First-principles data

crystal & symmetry & case & method & result \\
\hline
orthorhombic TiNb$_{2}$Ga$_{3}$ & Cmmm, no. 65 & keeping the TiV$_{2}$Ga$_{3}$ lattice & HSE06 & elastic Debye temperature 465.2 K \\
cubic trimanganese silicide & Pm$\bar{3}$m, no. 221 & - & PBEsol & elastic Debye temperature 486.6 K \\
cubic Li$_{2}$RhGa & F$\bar{4}$3m, no. 216 & (001) plane strained biaxially by +2.4% & LDA & lowest optical phonon at the zone centre (negative if imaginary) 182.6 cm⁻¹ \\
rhombohedral trinickel carbide & R$\bar{3}$c, no. 167 & - & r2SCAN & computed band gap 0.00 eV \\